| crystal | system | method | remark | result |
|---|---|---|---|---|
| thermal ALD of Mo on Mo(110) from Mo(PF3)6, then O2, then NH3 | doses: 10 Pa for 2 s then 100 Pa for 10 s then 100 Pa for 10 s, with 5 s purges | a mean-field microkinetic model on rev-vdW-DF2 (worse than guessing on published processes) | this model missed its lab check; saturation is unsure, as dense layers rebuild the surface; no growth of Mo, with solid MoO2 favoured; that may be false, as this functional puts deposition too far uphill | net number of Mo atoms deposited per unit area per cycle at 100 °C 0.00 atoms/nm²; net number of Mo atoms deposited per unit area per cycle at 200 °C 0.00 atoms/nm²; net number of Mo atoms deposited per unit area per cycle at 300 °C 0.00 atoms/nm²; net number of Mo atoms deposited per unit area per cycle at 400 °C 0.00 atoms/nm² |
| MoCl5/SiH3Cl thermal ALD of Mo3Si (MoCl5 dosed first) on Si-terminated Mo3Si(110) | doses: 10 Pa for 2 s then 100 Pa for 10 s, with 5 s purges | a mean-field microkinetic model on optB88-vdW//rev-vdW-DF2 (worse than guessing on published processes) | this model missed its lab check; some by-products' volatility is assumed; self-limited growth, off the film's composition; the amount may depend on the film's assumed reach | net number of Mo atoms deposited per unit area per cycle at 300 °C 2.5 atoms/nm²; net number of Si atoms deposited per unit area per cycle at 300 °C 4.9 atoms/nm² |
| thermal MoSi2 ALD on MoSi2(112) (tetragonal, Si-terminated) with the precursor Mo((CH3)3CN)2(N(CH3)2)2 followed by the co-reactant SiH2I2 | doses: 10 Pa for 2 s then 100 Pa for 10 s, with 5 s purges | a mean-field microkinetic model on rev-vdW-DF2 (worse than guessing on published processes) | this model missed its lab check; growth from the precursor alone may be false; the model has no sink for the precursor's carbon, so any that stays limits growth; saturation is unsure, as dense layers rebuild the surface; no growth of MoSi2, with solid Si3N4 favoured; that may be false, as this functional puts deposition too far uphill; not yet steady | net number of Mo atoms deposited per unit area per cycle at 200 °C 0.00 atoms/nm²; net number of Si atoms deposited per unit area per cycle at 200 °C 0.0057 atoms/nm²; net number of Mo atoms deposited per unit area per cycle at 300 °C 0.00 atoms/nm²; net number of Si atoms deposited per unit area per cycle at 300 °C 0.0053 atoms/nm² |